Simulation summary

When the palladium titanium sulfide Pd3TiS4 (Pm-3n) is calculated with DFT (PBEsol), the formation energy is -0.52 eV/atom.
We ran r2SCAN meta-GGA on the rubidium nitride RbN (Pmmm) and found that its net magnetic moment is 0.00 μB/atom.